First-principles data

1. baddeleyite-type hafnium oxide, As-on-Hf substitution, charge -2, spin 1/2, about C1 symmetry, nucleus: O with 3 Hf at 2.05 to 2.15 Å, 2.95 Å from the atom with the most spin: r2SCAN on HSE06 geometries (remark: this charge is never the stable one; in a test radical the isotropic part was over 25% off the all-electron value) isotropic ¹⁷O hyperfine constant A_iso -13.1 MHz, anisotropic ¹⁷O hyperfine coupling constant b (A∥ = a + 2b) -1.88 MHz
2. α-alumina, Cu-on-Al substitution, charge +1, spin 1/2, about C1 symmetry, nucleus: O with 1 Cu at 1.89 Å and 3 Al at 1.90 to 2.03 Å, 1.89 Å from the atom with the most spin: PBEsol on HSE06 geometries isotropic ¹⁷O hyperfine constant A_iso -2.42 MHz, anisotropic ¹⁷O hyperfine coupling constant b (A∥ = a + 2b) 1.56 MHz, oxygen-17 quadrupole coupling constant (QCC) -7.11 MHz, spin density integrated over the atom's Voronoi cell -0.012 electrons